Crystal & Case & Functional & Nearest-neighbor Pd-S distance (charge state +1) [Å] & off-center displacement of Pd (charge state +1) [Å] & Nearest-neighbor Pd-S distance (charge state -1) [Å] & off-center displacement of Pd (charge state -1) [Å] \\
\hline
wurtzite cadmium sulfide & cadmium-site palladium (Pd$_\text{Cd}$) & HSE06 & 2.38 & 0.02 & 2.37 & 0.53 \\